TASK predicts that the (001) RhIr₂ surface in I4₁/amd, tetragonal (11.4 Å film) has a work function Φ of 5.04 eV.

r2SCAN+SOC gives the (110) AgAuSc surface in I4mm, tetragonal (7.4 Å film) a work function Φ of 4.11 eV.

r2SCAN gives the (010) CoZrGe surface in Pnma, orthorhombic (5.8 Å film) a work function Φ of 4.23 eV.

PBEsol gives the (112̄0) MoW₂N₃ surface in P6̄m2, hexagonal (4.3 Å film) a work function Φ of 4.39 eV.

TASK gives the (001) AgMgF₄ surface in P2₁/c, monoclinic (8.1 Å film) a work function Φ of 6.86 eV.

LDA gives the (110) Sc₂SbTe surface in P4/mmm, tetragonal (11.6 Å film) a work function Φ of 4.00 eV.

HISS gives the (100) Ga₅Zr₃ surface in Cmcm, orthorhombic (8.8 Å film) a work function Φ of 3.97 eV.

TASK gives a tin-on-bismuth substitution in a sheet of In₂Bi₂Sb₂Te₉ (1 in 4) a work function Φ of 4.87 eV.